First-principles data

## clean W(110) surface, surface W atom (bonded to 10 W, and to Mo of the adsorbate; level with the adsorbate-free surface's top heavy atom) beside the adsorbed product of the step MoO2Cl2 → MoO2Cl* + Cl*, coverage 0.88 × 10¹⁴ cm⁻²
PBEsol ΔSCF on r²SCAN+rVV10 geometries results
remark: its lab check passed, but had no case like this; the product may have lower forms
W 4f7/2 core-electron binding energy (CEBE) from EF on a scale anchored to one measured line: 30.93 eV
W 4f7/2 chemical shift referenced to the substrate's own W 4f7/2 line: -0.46 eV